Computed values

We ran r2SCAN on a neutral vacancy on the zinc sublattice in SrAu2ZnSn (I-4m2) (25-atom host supercell) and found that its mean outward shift of the defect site's first shell of neighbours is 0.129 Å and its largest shift of a host atom is 0.137 Å.